First-principles data

## Al₃Nb [I4/mmm], Nb_Al center, Al on 2b sites, Al3Ti prototype (D0_22)
PBEsol + defect scattering theory results
remark: not checked against measurements; only the initial slope, as a whole at.% may add far less; may not be converged with the cell's size
Tr(Δρ0)/(3c) (c → 0): 144 μΩ cm per at.%

## wurtzite GaN [P6₃mc], nearest-neighbor B_Ga–Nᵢ pair, charge 0, spin 1/2, about Cs symmetry, nucleus: Ga with 5 N at 1.98 to 2.17 Å, 2.17 Å from the atom with the most spin
DD-PBE0 on HSE06 geometries results
e²qQ/h for ⁶⁹Ga: 8.06 MHz
∫(ρ↑ − ρ↓) dV over the atom's Voronoi cell: -0.001 electrons

## amorphous HfO2 with 6.7 OH per nm², inhibitor layer of pentanenitrile (bound by BuCN + H* → C5H10N*), 1.19 nm² cell, 0.8 molecules per nm²
r2SCAN+rVV10 results
remark: one patch of a glass that a learned potential made; this layer may not form
slab HOMO energy vs. vacuum: -5.36 eV
conduction band minimum of the slab relative to vacuum: -1.07 eV

## the gas-phase dissociation HfCl4(OH2)⁺ → HfCl4 + H2O⁺
ωB97M-V//ωB97X-D3(BJ) results
remark: not checked against measurements
0 K dissociation energy: 2.93 eV

## two-atom system of uncharged V and Rb in free space, lowest-energy state found, with respect to the isolated atoms
scalar-relativistic Hartree-Fock results
remark: not checked against measurements
interaction energy at a separation of 0.25 Å: 8988.7 eV
interaction energy at a separation of 0.3 Å: 5915.5 eV
interaction energy at a separation of 0.35 Å: 4081.5 eV
interaction energy at a separation of 0.4 Å: 2788.7 eV
interaction energy at a separation of 0.45 Å: 1972.4 eV
interaction energy at a separation of 0.5 Å: 1445.0 eV

## CpRh(CO)2/purge/SiH₃CH₃/purge sequence for thermal RhSi ALD on MnP-structured RhSi(011) with Si termination (cell axes b < a < c), doses: 10 Pa for 2 s then 100 Pa for 10 s, with 5 s purges
a mean-field microkinetic model on rev-vdW-DF2 (worse than guessing on published processes) results
remark: this model missed its lab check; the model has no sink for the precursor's carbon, so any that stays limits growth; no growth of RhSi, with solid C favoured; that may be false, as this functional puts deposition too far uphill
net GPC (Rh, 100 °C): 0.00 atoms/nm²
net GPC (Si, 100 °C): 0.00 atoms/nm²

## the aqueous cleavage of the Si-N bond of Si(OPO(OH)2)(OH)2-NHSiH3 (a cluster model of nitride in phosphoric acid) by water, 3 further explicit waters, in pure water, associative path
ωB97M-V/SMD//B3LYP-D4 results
remark: this method missed its lab check; ωB97M-V's Si-N barriers are far below those from measured etch rates
free energy of activation ΔG_act (25 °C, max. rise from reactants or any prior minimum): 32.7 kJ mol⁻¹
log10 of the per-bond transition state theory rate in s⁻¹ at 25 °C in pure H2O: 7.1

## ZrO₂ in the polar orthorhombic (Pca2₁) phase with anion-site N (3.12%) and compensating vacancies on 1.56% of the O sites, Zr₃₂O₆₁N₂ cell relaxed to zero stress, P reversal in 32 f.u., lowest-energy path obtained with no constraints imposed
DFT-PBEsol results
remark: not checked against measurements; its saddle is one of uniform reversal
ferroelectric switching barrier: 29.9 meV per formula unit

## interstitial H near the interface of orthorhombic HfO2(100) on amorphous SiO2, 0.8 Å into the amorphous SiO2 from interface 2, bonded to 1 O at charge +1, bonded to 2 Hf at charge -1
DFT (r2SCAN) results
remark: one site in one model; a metastable level in HSE06; the H stays a proton, with its electrons on the stack's own atoms; its depth differs with its charge; the same calculation in HSE06 missed its lab check
(0/-1) charge transition level above the VBM of orthorhombic HfO₂: 2.37 eV

## bixbyite In₂O₃ [Ia3̄], Rh_In center, at the 8a Wyckoff position with 6 O nearest neighbours, average distance 2.18 Å
DD-RSH-CAM results
remark: less sure for a partly filled d or f shell; the carriers may be the host's own; a charge may not be stable; the host's gap may be too wide
(1+/4+) thermodynamic transition level above the valence band edge: 1.04 eV
(1+/4+) thermodynamic transition level below the conduction band edge: 2.64 eV

## C(CCH₂)CHCH(O)CHCHCH ring adsorbed on Mo(111)
optB88-vdW//rev-vdW-DF2 results
remark: the same calculation in rev-vdW-DF2 missed its lab check
formation energy relative to CH₄(g), H₂O(g) and H₂(g): 6.24 eV

## α-cristobalite SiO₂(101) slab with single (Q3) silanols at a coverage of 4.9 nm⁻², C atom (in a molecule with no bond to the surface; bonded to H, 2 C and Ru; C-C 1.41 to 1.42 Å, C-Ru 2.22 Å; one of 6 alike) of intact adsorbed (benzene)(1,3-cyclohexadiene)ruthenium, 0.61 nm⁻² coverage
HSE06 ΔSCF on r2SCAN+rVV10 geometries results
remark: its lab check passed, but had no case like this
C 1s BE (vs. E_vac of the adsorbate-free surface, one-point calibration to experiment): 290.51 eV

## S-doped InAs (F-43m, 6.25% of As sites substituted, 1.1×10²¹ cm⁻³), ordered neutral dopants, undoped-host lattice (r2SCAN+rVV10), site sym. -43m
DFT (r2SCAN) results
remark: not checked against measurements
mean nearest-neighbour distance of sulfur: 2.653 Å
off-centre displacement of sulfur: 0.00 Å
average distance from the original host atom to its nearest neighbors before substitution: 2.634 Å

## isolated slab of 6 cation layers cleaved from bulk α-Al₂O₃ (corundum, R3̄c) along the (112̄0) plane, hkl for a 4.8 × 4.8 × 13.0 Å cell, ε_biax = -2%, bare
r2SCAN+rVV10 results
remark: not checked against measurements
mean bond length of surface oxygen with 2 cation neighbours: 1.72 Å
⟨q_Bader⟩ of surface O_2c: -1.62 e
mean bond length of surface oxygen with 3 cation neighbours: 1.87 Å
⟨q_Bader⟩ of surface O_3c: -1.66 e

## N at the Rh/β-Si₃N₄ coincidence phase boundary, (111) plane of Rh against (0001) plane of β-Si₃N₄, solute at an Rh site, 0.4 Å from the interface plane, 1.56 nm² of interface per solute atom, matching 25:3 surface unit cells, rotated 30°, Si₃N₄ at 2% and 2% strain
DFT (r2SCAN) results
remark: not checked against measurements; an idealized interface, with no sites tried inside the Si3N4; the solute relaxes over 1 Å off that site
segregation energy from interstitial solution in bulk rhodium (negative when the solute is bound): -0.87 eV

## WSi₂ [I4/mmm], free-standing (101) slab, 2.97 nm thick,, 30-atomic-layer slab, both surfaces Si-terminated, unrelaxed spacing of 0.99 Å to the subsurface W layer, T = 300 K, transport along [11̄1̄]
PBEsol on rescaled r2SCAN geometries results
remark: not checked against measurements
ballistic-limit G/W: 9.51 G₀/nm
ballistic conductance per unit cross-sectional area: 0.248 ×10¹⁵ S/m²
ratio of ballistic conductance per cross-sectional area to that of the bulk: 1.48
conductivity normalised by its bulk value at the same constant τ: 0.677